DFT results

Q: What does r²SCAN give for the (107) surface of La3Ti2N6 (I4/mmm)?
A: The work function φ is 3.23 eV.

Q: What does r²SCAN give for V3Ta2Si3 (Ibam)?
A: The E_form is -0.61 eV atom⁻¹.